Computed values

NiPbF₆ (space group R-3, No. 148) was studied in revPBE0, where its largest spin moment on one atom equals 1.793 μB.
Within HSE06 hybrid DFT, Mn₂SeTe (space group Pmmn, No. 59) (biaxially strained by +1% in the (001) plane) (remark: not the ground state) is found to have a largest spin moment on one atom of 4.572 μB.